First-principles data

With r2SCAN+rVV10, we obtain for C_Te in BiSbTe3 (space group P2/m, No. 10) (ordered alloy structure, 1a position with a local environment of 4 Sb and 2 Bi, site–neighbour distances averaging 3.21 Å) a distance from the C atom to its nearest neighbour, Sb (charge -2) of 2.23 Å and a displacement of the C atom from the lattice site (charge -2) of 0.81 Å.
With transition-state theory on r2SCAN+rVV10, we obtain for the reaction O-H* + O-Ta(NMe2)4* → (O)2Ta(NMe2)3* + HNMe2 (later ligand exchange; following O-H* + Ta(NMe2)5 → O-Ta(NMe2)4* + HNMe2; the grafted Ta is bonded to one O of the surface) on hydroxylated α-Al2O3(0001), with 15.3 bridging OH per nm² (1.37 nm² cell) (remark: this method missed its lab check on barriers; a lower path may exist) a log10 of the rate constant of crossing the barrier in s⁻¹ (100 °C) of 6.7, a log10 of the rate constant of crossing the barrier in s⁻¹ (200 °C) of 8.0, a log10 of the rate constant of crossing the barrier in s⁻¹ (300 °C) of 8.9 and a log10 of the rate constant of crossing the barrier in s⁻¹ (400 °C) of 9.5.
With PBEsol on HSE06 geometries, we obtain for a nearest-neighbor S_P–V_Ga pair in GaP (charge 0, spin 1, about C3v symmetry, nucleus: Ga with 4 P at 2.36 Å, 4.59 Å from the atom with the most spin, mean of 6 alike) a net spin on the atom (in its Voronoi cell) of 0.000 electrons.
With r2SCAN on PBEsol geometries, we obtain for randomly placed F atoms on N sites in Ta2N (space group P-3m1) (3.0 per 100 lattice sites, or 9% of the N sites) (remark: many defects may have changed form on relaxing) a density of states at the Fermi level of 0.41 states/(eV atom).
Calculations on an O atom (bonded to 3 In and 1 Ga; 3.65 Å from the defect) at interstitial H (charge +1; as a hydroxyl; nearest metals In at 2.5 Å, Ga at 2.6 Å, In at 2.6 Å, Ga at 2.8 Å and In at 2.8 Å) in amorphous indium-gallium oxide (2:1 In:Ga) with r2SCAN (remark: not checked against measurements; a learned potential made the glass; without the cell's charged background, about 0.2 eV higher per unit of positive charge; with the core hole its sign may differ) yield an initial-state O 1s binding-energy shift (relative to its element's mean in the defect-free film) of 0.55 eV and an initial-state O 1s binding-energy shift (relative to the same atom without the defect) of 0.39 eV.
With LDA, we obtain for tetragonal (P42/nmc) ZrO2 with Ga on 3.12% of the cation sites and V on 3.12% of the cation sites (stress-free, one quasi-random Zr30GaVO64 cell) (remark: not checked against measurements) a shortest edge of the pseudocubic cell of 5.023 Å, a middle edge of the pseudocubic cell of 5.038 Å and a longest edge of the pseudocubic cell of 5.099 Å.
Calculations on the reaction O-H* + GeF4 → O-GeF3* + HF (first ligand exchange) on (-111) surface of monoclinic HfO2, hydroxylated with 2.3 terminal and 2.3 bridging OH per nm² (simulation cell of area 1.31 nm²) with transition-state theory on r2SCAN+rVV10 (remark: this method missed its lab check on barriers; other bonds change too; the products lie above the transition state) yield a log10 of the rate constant of crossing the barrier in s⁻¹ (from the adsorbed state, 100 °C) of -4.0, a log10 of the rate constant of crossing the barrier in s⁻¹ (from the adsorbed state, 200 °C) of -0.6, a log10 of the rate constant of crossing the barrier in s⁻¹ (from the adsorbed state, 300 °C) of 1.6 and a log10 of the rate constant of crossing the barrier in s⁻¹ (from the adsorbed state, 400 °C) of 3.1.
With PBEsol on HSE06 geometries, we obtain for a nearest-neighbor C_Si–Mg_Si pair in 4H-SiC (4H polytype, charge -1, spin 1/2, on the quasi-cubic site of Si and the quasi-cubic site of Si, about C1 symmetry, nucleus: C with 3 Si at 1.82 to 1.83 Å and 1 Mg at 2.08 Å, 3.42 Å from the atom with the most spin) a net spin on the atom (in its Voronoi cell) of 0.028 electrons.
Calculations on an adsorbed Ru cluster of 5 atoms on alpha-cristobalite SiO2 (101) having 4.9 NH2 sites per nm² (lowest total energy among the structures sampled, no cluster-surface reaction) with PBEsol (remark: the same calculation in r2SCAN+rVV10 missed its lab check; may include a change of the surface itself; an atom lies within the surface; the surface is metastable, as it has a lower form) yield a binding energy per atom against isolated adatoms (positive if bound) of 1.57 eV.
With LC-ωPBE-D3(BJ)/SMD//B3LYP-D4 with no outer waters, we obtain for the aqueous equilibrium [WO(OH)3(H2O)2] + C2H5NO2 ⇌ [WO(C2H4NO2)(OH)2(H2O)] + 2 H2O (ligand, in any protonation state: glycinate) (remark: not checked against measurements, and ωB97M-V/SMD's mean absolute error on binding constants is 9.3 log units) a log10 of the equilibrium constant at 25 °C of 6.8.
With LC-ωPBE-D3(BJ)/SMD//B3LYP-D4, we obtain for H3PO4-induced splitting of Si(OH)2F-OSi(OH)3 (SiO2 model cluster) at its Si–O bond under aqueous conditions (extra explicit waters: 6, etchant: 1 M, mechanism: associative) (remark: this method missed its lab check) a Gibbs energy of the product complex relative to the separated reactants (25 °C) of 14.3 kJ/mol.
Calculations on Nb_Ta substitutional defect in amorphous Ta50Si20N30 (unweighted average over sites) with RPBE on r2SCAN geometries (remark: not checked against measurements; a learned potential made the glass; sites were chosen for an easy hop of the host's atom) yield a binding energy to a neighbouring Ta vacancy (positive if they attract) of 0.00 eV, a barrier to hop into a neighbouring Ta vacancy of 1.50 eV and an activation energy of the vacancy hop relative to Ta's own (barrier difference less binding) of -0.11 eV.
With harmonic transition-state theory on r2SCAN+rVV10//rev-vdW-DF2, we obtain for HCOOH(ad) → CHOH(ad) + O(ad) on Cp/Ru(10-15) (Cp precoverage 1.8 × 10¹⁴ cm⁻²) (A = 1.69 nm²) (remark: the same calculation in rev-vdW-DF2 missed its lab check on clean surfaces' barriers) a log10 of the forward rate constant in s⁻¹ (200 °C) of 4.1, a log10 of the forward rate constant in s⁻¹ (300 °C) of 5.6, a log10 of the forward rate constant in s⁻¹ (400 °C) of 6.7 and a log10 of the backward rate constant in s⁻¹ (300 °C, per site at unit coverages) of -2.8.
With r2SCAN, we obtain for the recoil ejection of H from the surface of initially bare Si(100), with buckled dimers (p(2×2)), then modified (added HCl: 5.1 per nm²) (kick along the outward normal to the H atom, which has 1 H-Si bond to the surface and lies 0.81 Å below the highest atom, 1.18 nm² cell at 0 K) a length of its H-Si bond to the surface (before the kick) of 1.48 Å and a Bader charge of the kicked H (before the kick) of -0.59 e.
Calculations on Ca on Zr's site next to N on O's site in monoclinic ZrO2 (space group P21/c) (charge +3, on the O site with 3 Zr at 2.05 to 2.16 Å) with r2SCAN yield a Bader charge of O (one atom 1.3 Å from the defect's centre) of -0.70 e, a Bader charge of O (one atom 2.0 Å from the defect's centre) of -1.37 e, a Bader charge of O (one atom 2.5 Å from the defect's centre) of -1.30 e, a Bader charge of Zr (one atom 2.5 Å from the defect's centre) of 2.63 e, a Bader charge of O (one atom 2.9 Å from the defect's centre) of -0.76 e and a Bader charge of O (one atom 3.0 Å from the defect's centre) of -1.35 e.
With binary-encounter-Bethe (BEB) theory on G0W0 levels//ωB97X-D3(BJ), we obtain for gaseous SeO2(OH)2 (name: dihydroxodioxoselenium) (remark: not checked against measurements) an electron-impact ionization rate coefficient (Maxwellian electrons, kT = 2 eV) of 7.3e-17 m³/s, an electron-impact ionization rate coefficient (Maxwellian electrons, kT = 3 eV) of 8.9e-16 m³/s, an electron-impact ionization rate coefficient (Maxwellian electrons, kT = 5 eV) of 7.8e-15 m³/s and an electron-impact ionization rate coefficient (Maxwellian electrons, kT = 10 eV) of 5.1e-14 m³/s.
With r2SCAN+rVV10, we obtain for the etch step (*Ge)(*GeF)(*Si)SiF + F2(g) → (*GeF)(*Si)SiF2 + *GeF (F2 breaking the Si-Ge back bond) on fluorine-passivated Si0.5Ge0.5(100)-2×1 surface with a single F bonded to every dimer atom (1.22 nm² surface cell, reaction at Si breaking its 2.39 Å bond, initial-state bond distances 1.59 Å (F), 2.35 Å (Si), 2.39 Å (Ge) and 2.47 Å (Ge)) (remark: one random arrangement of the alloy) a change in the cell's outward dipole (after the step, with any gaseous product gone, from the surface before the step) of -0.08 e Å.
With ωB97M-V//ωB97X-D3(BJ), we obtain for the gas-phase ligand exchange Sn(CH3)4 + BH3 → SnH(CH3)3 + BH2CH3 (remark: not checked against measurements) an activation enthalpy at 298 K (from separated reactants, singlet path) of 15.9 kJ/mol.
With LAK on r2SCAN geometries, we obtain for an O atom (bonded to 2 In and 2 Zn; 2.82 Å from the defect) at an O vacancy holding one H (charge +1; as H on metal; the missing O was bonded to 3 In and 1 Zn; nearest metals Zn at 1.8 Å, In at 2.2 Å, In at 2.3 Å, In at 2.8 Å and In at 2.9 Å) in amorphous indium-zinc oxide (1:1 In:Zn) (remark: such values missed their lab check; a learned potential made the glass) a quadrupole coupling C_Q of ¹⁷O of -1.44 MHz.
Calculations on a nearest-neighbor Sn_Ga–V_Ga pair in GaN (charge +1, spin 3/2, about Cs symmetry, nucleus: Ga with 4 N at 1.93 to 1.95 Å, 1.93 Å from the atom with the most spin, mean of 2 alike, the lower in isotropic coupling's size of 2 such) with r2SCAN on HSE06 geometries (remark: the ground state is unsure) yield a quadrupole coupling eQVzz/h of ⁶⁹Ga of 10.6 MHz and a net spin on the atom (in its Voronoi cell) of -0.007 electrons.
Calculations on an In atom (bonded to 5 O; to 6 O without the defect; 3.65 Å from the defect) at interstitial H (charge -1; as H on metal; nearest metals Ga at 1.7 Å, Ga at 1.9 Å, Ga at 2.8 Å, Ga at 2.9 Å and In at 3.3 Å) in non-crystalline In–Ga–Zn oxide with [In]:[Ga]:[Zn] = 3:2:1 with HSE06 on r2SCAN geometries (remark: such values missed their lab check, which had only other elements; a learned potential made the glass; usually not the lowest form at this charge) yield a quadrupole coupling C_Q of ¹¹⁵In of 216 MHz.
With rev-vdW-DF2, we obtain for Ta(CH2)(CH3) adsorbed on N-terminated ε-TaN(10-11) (remark: some starts fell apart, so it may be short-lived) a net Bader charge on the adsorbate of 0.01 e, a work function change on adsorption (one adsorbate per 1.12 nm²) of -0.65 eV and a highest harmonic wavenumber of the adsorbate of 2945 cm-1.
Calculations on the etch step *Sn + *OH + HBr(g) → *Sn-Br + H2O(g) (HBr turning OH into H2O) on hydroxylated rutile SnO2(110), with 4.7 terminal OH and 4.7 bridging OH per nm² (1.29 nm² cell) with r2SCAN+rVV10 (remark: sensitive to the slab's thickness; the saddle covers only a later part of the step) yield a change in the cell's outward dipole (at the transition state, from the surface before the step) of -0.24 e Å.
Calculations on Co diffusion along the Σ5 (210)[001] symmetric tilt grain boundary in fcc Ir with r2SCAN (remark: this method missed its lab check) yield an activation energy including any defect formation (along [001]) of 2.52 eV, an activation energy including any defect formation (along [1-20]) of 3.02 eV, an activation energy in the easiest direction minus the bulk's of -1.55 eV and an activation energy in the easiest direction minus the bulk's, plus the segregation energy of -1.76 eV.
With binary-encounter-Bethe (BEB) theory on G0W0 levels//ωB97X-D3(BJ), we obtain for gaseous SiH3(OSiMe3) (name: (trimethylsiloxy)silane) (remark: not checked against measurements) an electron energy at the peak of the ionization cross section of 72 eV.
With LC-ωPBE-D3(BJ)/SMD//B3LYP-D4, we obtain for the aqueous cleavage of the Si-O bond of Si(OSiH3)2(OH)-OH (a cluster model of SiO2) by H3PO4 with H3O⁺ (3 further explicit waters, etchant at 1 mol/L, its parts already together, associative path) (remark: this method missed its lab check) a Gibbs energy of the reactant complex relative to the separated reactants (25 °C) of 28.6 kJ/mol, a Gibbs energy of the first transition state relative to the separated reactants (Si-O forms, 25 °C) of 69.2 kJ/mol, a Gibbs energy of the first intermediate relative to the separated reactants (adduct, 25 °C) of 45.3 kJ/mol, a Gibbs energy of the second intermediate relative to the separated reactants (adduct, 25 °C) of 55.5 kJ/mol, a Gibbs energy of the second transition state relative to the separated reactants (Si-O breaks, 25 °C) of 57.5 kJ/mol and a Gibbs energy of the product complex relative to the separated reactants (25 °C) of 12.5 kJ/mol.
With r2SCAN, we obtain for Be migration by the vacancy mechanism in Mo2C (space group Pbcn) (on Mo's site, paired with a vacancy of Mo, axes a < c < b) a Bader charge of Be (in the lowest state) of 1.61 e, a magnetic moment of Be (in the lowest state) of 0 μB, a relaxation volume (in the lowest state) of -8.8 Å³ and a shortest Be-C distance (in the lowest state) of 1.92 Å.
With LC-ωPBE-D3(BJ)/SMD//B3LYP-D4 with no outer waters, we obtain for the aqueous equilibrium [Mo(OH)4(H2O)2] + C3H4O4 ⇌ [MoO(C3H2O4)(H2O)3] + 2 H2O (ligand, in any protonation state: malonate) (remark: not checked against measurements, and ωB97M-V/SMD's mean absolute error on binding constants is 9.3 log units) a log10 of the equilibrium constant at 25 °C of 9.1.
With r2SCAN+rVV10, we obtain for the reaction Si-N + H2 → Si-H + H-N of one molecule with one Si-N bond in a-SiCN:H with 21 at.% H (modeled as Si46N32C26H28) (at one 1.87 Å bond picked for a low transition state, with the attacked Si bonded to 3 N and 1 C, and the leaving N to 3 Si at angles of 108° and 133° to the bond, before the molecule comes) (remark: the glass is a bond-switching model) a Bader charge of the attacked Si of 2.95 e and a Bader charge of the leaving N of -2.24 e.
Calculations on one He atom in a-SiO_x with x = 1.5 (simulation cell: Si44O66) (site of lowest insertion energy in one supercell, nearest atom of the unperturbed glass 3.04 Å from its center, tightest contact He–O 3.04 Å, thermal motion neglected) with r2SCAN+rVV10 (remark: the glass is a bond-switching model) yield a harmonic wavenumber of the guest with the glass held still (highest mode) of 110 cm-1 and a harmonic wavenumber of the guest with the glass held still (2nd highest mode) of 80 cm-1.
With r2SCAN, we obtain for a nearest-neighbor C_As–V_As pair in AlAs (defect charge of +2) a Bader charge of Al (one atom 4.9 Å from the defect's centre) of 1.89 e, a Bader charge of As (mean over 4 atoms 5.2 Å from the defect's centre) of -1.98 e, a Bader charge of As (mean over 3 atoms 5.4 Å from the defect's centre) of -1.99 e, a Bader charge of As (one atom 5.9 Å from the defect's centre) of -1.98 e and a Bader charge of As (one atom 6.1 Å from the defect's centre) of -1.99 e.
With r2SCAN+rVV10//rev-vdW-DF2, we obtain for the elementary step MoO2Cl2* + Al* ⟶ MoO2Cl* + AlCl* on Al-precovered Mo(110) at 14.3 Al per nm² (A = 1.12 nm²) (remark: the same calculation in rev-vdW-DF2 missed its lab check on clean surfaces' barriers; it may split as it lands; the barrier may be too low, as DFT didn't follow the whole path) an activation barrier from the separately adsorbed reactants of 1.21 eV.